r²SCAN run on AlNZr₂ MAX phase finished: E_f = -1.20 eV atom⁻¹
r2SCAN+rVV10 run on AcAsCdSe [No. 119] finished: E_f = -1.33 eV atom⁻¹
r²SCAN run on BiHf₆N₂ [No. 162] finished: E_f = -0.77 eV atom⁻¹
r²SCAN run on BaLa12Mn3Al4S28 [P3] finished: E_f = -2.07 eV atom⁻¹